Computed values

Mn₂Hf₂CSi₂ (I4/mmm)
functional: DFT-HSE06
remark: doubtful
bulk modulus B_0: 114 GPa

NbSn₂ (Fddd)
functional: SevenNet-0 (machine-learned potential)
bulk modulus B_0: 86 GPa

SrCuGe (P6₃/mmc)
functional: DFT-HSE06
bulk modulus B_0: 53 GPa

LiScTi2O6 (R3)
functional: SevenNet-l3i5 (machine-learned potential)
bulk modulus B_0: 127 GPa

AgCu (P4/mmm)
functional: EAM (force field)
bulk modulus B_0: 117 GPa

Mo2WGe2 (P4/mbm)
functional: DFT-PBEsol
bulk modulus B_0: 232 GPa

TiCoNiAl (P4₂22)
functional: DFT-PBEsol
bulk modulus B_0: 184 GPa

Sn₂GeSSe₅ (P3m1)
functional: rVV10
bulk modulus B_0: 36 GPa

Co7Ni2Cu (P3m1)
functional: SevenNet-l3i5 (machine-learned potential)
bulk modulus B_0: 172 GPa

Be₂Si₂P₃Bi (C2)
functional: DFT-PBEsol
bulk modulus B_0: 83 GPa

YTiNO₂ (I2₁2₁2₁)
functional: DFT-PBEsol
bulk modulus B_0: 201 GPa

AlB2-type NbB₂
functional: DFT-PBEsol
bulk modulus B_0: 302 GPa

CaGd₃Se₄ (Cmmm)
functional: DFT-r2SCAN
remark: not the ground state
bulk modulus B_0: 72 GPa

LaInHgS₃ (Cmcm)
functional: DFT-r2SCAN
bulk modulus B_0: 24 GPa

Cd₃BeS₃Se (P4/mmm)
functional: DFT-PBEsol
bulk modulus B_0: 86 GPa

In₆P₃AsSb₂ (P3m1)
functional: PET-OMat-S (machine-learned potential)
bulk modulus B_0: 46 GPa

Cs₄Cu₄Tl₄BiSb₃ (R3m)
functional: PET-OMat-S (machine-learned potential)
bulk modulus B_0: 21 GPa

Sc3Co2Zn (P4/mmm)
functional: DFT-r2SCAN
remark: not the ground state; doubtful
bulk modulus B_0: 108 GPa

MgZrTe₂ (P6₃/mmc)
functional: PET-OMat-S (machine-learned potential)
bulk modulus B_0: 60 GPa

MnCoZn₄ (Immm), in the unit cell of MnRuZn₄
functional: MACE-MPA-0 (machine-learned potential)
bulk modulus B_0: 88 GPa

PaAsTe (P4/nmm)
functional: DFT-PBEsol
bulk modulus B_0: 91 GPa

Ru₄Co₅Ni (P6̄m2)
functional: MACE-MPA-0 (machine-learned potential)
bulk modulus B_0: 218 GPa

SrH2F4 (Fddd)
functional: DFT-PBEsol
bulk modulus B_0: 49 GPa

Pd₆HfGe₄ (P6̄m2)
functional: DFT-PBEsol
bulk modulus B_0: 172 GPa

LuZrSi₂ (Amm2)
functional: DFT-PBEsol
bulk modulus B_0: 126 GPa

In2SSeTe (Pm)
functional: PET-OMat-S+D3(BJ) (machine-learned potential)
bulk modulus B_0: 37 GPa

CaLaGaSn (Amm2)
functional: DFT-HSE06
bulk modulus B_0: 50 GPa

Zr2MoAu (P4/mmm)
functional: DFT-r2SCAN
bulk modulus B_0: 147 GPa

MgTi₄N₅ (Immm)
functional: PET-MAD-S 1.6 (machine-learned potential)
bulk modulus B_0: 249 GPa

LaIr2Ga2 (I4/mmm)
functional: DFT-HSE06
bulk modulus B_0: 126 GPa

NbCo₃Si₅ (I4̄m2)
functional: DFT-r2SCAN
bulk modulus B_0: 193 GPa

Co₂Sn₃Pb (Fmm2), in the unit cell of Rh₂Sn₃Pb
functional: PET-OMat-S (machine-learned potential)
bulk modulus B_0: 53 GPa